r²SCAN gives tetragonal Al3Ru4Mn (#123) a Bader volume averaged over Mn sites of 9.8 Å^3, a Bader volume averaged over Ru sites of 20.2 Å^3 and a Bader volume averaged over Al sites of 5.0 Å^3.
r²SCAN gives orthorhombic NiCa2Si (#38) a Bader volume averaged over Ca sites of 16.0 Å^3, a Bader volume averaged over Ni sites of 29.0 Å^3 and a Bader volume averaged over Si sites of 32.9 Å^3.
r2SCAN+rVV10 predicts that tetragonal NbCu2Se4 (#111) has a Bader volume averaged over Cu sites of 14.5 Å^3, a Bader volume averaged over Nb sites of 14.8 Å^3 and a Bader volume averaged over Se sites of 30.9 Å^3.
r²SCAN predicts that Ni3IrGa (P21/c) has a Bader volume averaged over Ni sites of 10.7 Å^3, a Bader volume averaged over Ir sites of 16.4 Å^3 and a Bader volume averaged over Ga sites of 11.1 Å^3.
r2SCAN+U gives monoclinic CrBa2O4 (#11) a Bader volume averaged over Ba sites of 23.8 Å^3, a Bader volume averaged over Cr sites of 8.5 Å^3 and a Bader volume averaged over O sites of 16.0 Å^3.
r²SCAN gives monoclinic Mo2Ta2C3 (#12) a Bader volume averaged over Ta sites of 11.9 Å^3, a Bader volume averaged over Mo sites of 14.3 Å^3 and a Bader volume averaged over C sites of 10.3 Å^3.
r²SCAN gives tetragonal ZnAu5Cu4 (#123) a Bader volume averaged over Cu sites of 10.9 Å^3, a Bader volume averaged over Au sites of 18.5 Å^3 and a Bader volume averaged over Zn sites of 11.2 Å^3.
r²SCAN predicts that orthorhombic Pd6FeV2 (#69) has a Bader volume averaged over V sites of 10.2 Å^3, a Bader volume averaged over Fe sites of 11.2 Å^3 and a Bader volume averaged over Pd sites of 16.3 Å^3.
r²SCAN gives monoclinic Ni9LaSi3 (#12) a Bader volume averaged over La sites of 17.7 Å^3, a Bader volume averaged over Ni sites of 11.8 Å^3 and a Bader volume averaged over Si sites of 11.6 Å^3.
r²SCAN gives cubic Cu4HfSc (#216) a Bader volume averaged over Sc sites of 11.0 Å^3, a Bader volume averaged over Hf sites of 15.9 Å^3 and a Bader volume averaged over Cu sites of 15.3 Å^3.
r²SCAN predicts that Ca3Au5Zn6 (Pmmn) has a Bader volume averaged over Ca sites of 13.7 Å^3, a Bader volume averaged over Au sites of 26.7 Å^3 and a Bader volume averaged over Zn sites of 15.8 Å^3.
r2SCAN+rVV10 gives monoclinic C10H4I2 (#14) a Bader volume averaged over C sites of 12.9 Å^3, a Bader volume averaged over H sites of 7.1 Å^3 and a Bader volume averaged over I sites of 42.0 Å^3.
r²SCAN predicts that orthorhombic Sn3InAu2 (#72) has a Bader volume averaged over Au sites of 26.6 Å^3, a Bader volume averaged over In sites of 26.4 Å^3 and a Bader volume averaged over Sn sites of 25.4 Å^3.
r²SCAN gives InGa (Pmmm) a Bader volume averaged over In sites of 23.2 Å^3 and a Bader volume averaged over Ga sites of 21.1 Å^3.
r2SCAN+rVV10 gives monoclinic UHg2Rb2Br6 (#12) a Bader volume averaged over Rb sites of 30.4 Å^3, a Bader volume averaged over Hg sites of 42.5 Å^3, a Bader volume averaged over U sites of 20.1 Å^3 and a Bader volume averaged over Br sites of 40.4 Å^3.
r²SCAN gives orthorhombic Rh5NiMn6 (#71) a Bader volume averaged over Mn sites of 10.5 Å^3, a Bader volume averaged over Ni sites of 13.5 Å^3 and a Bader volume averaged over Rh sites of 17.4 Å^3.
r2SCAN+U gives tetragonal CoZnGeO4 (#91) a Bader volume averaged over Zn sites of 8.6 Å^3, a Bader volume averaged over Co sites of 11.3 Å^3, a Bader volume averaged over Ge sites of 6.1 Å^3 and a Bader volume averaged over O sites of 11.8 Å^3.
r²SCAN predicts that NbPt8 (I4/mmm) has a Bader volume averaged over Nb sites of 11.1 Å^3 and a Bader volume averaged over Pt sites of 16.0 Å^3.
r²SCAN predicts that MnSc3S6 (R3) has a Bader volume averaged over Mn sites of 10.4 Å^3, a Bader volume averaged over Sc sites of 10.1 Å^3 and a Bader volume averaged over S sites of 27.1 Å^3.
r2SCAN+rVV10 predicts that monoclinic U2AgTl2Se6 (#12) has a Bader volume averaged over Tl sites of 31.5 Å^3, a Bader volume averaged over Ag sites of 20.9 Å^3, a Bader volume averaged over U sites of 20.1 Å^3 and a Bader volume averaged over Se sites of 33.3 Å^3.
r²SCAN gives hexagonal Ag2Pd3Ba (#191) a Bader volume averaged over Ba sites of 24.8 Å^3, a Bader volume averaged over Pd sites of 20.5 Å^3 and a Bader volume averaged over Ag sites of 18.2 Å^3.
r²SCAN predicts that monoclinic W2Y4Si3C3 (#15) has a Bader volume averaged over Y sites of 14.6 Å^3, a Bader volume averaged over W sites of 15.6 Å^3, a Bader volume averaged over Si sites of 22.9 Å^3 and a Bader volume averaged over C sites of 14.1 Å^3.
r2SCAN+rVV10 predicts that monoclinic La3Ba2S6 (#12) has a Bader volume averaged over Ba sites of 28.1 Å^3, a Bader volume averaged over La sites of 21.9 Å^3 and a Bader volume averaged over S sites of 35.2 Å^3.
r²SCAN gives rhombohedral MnZnN (#160) a Bader volume averaged over Zn sites of 14.7 Å^3, a Bader volume averaged over Mn sites of 9.7 Å^3 and a Bader volume averaged over N sites of 11.0 Å^3.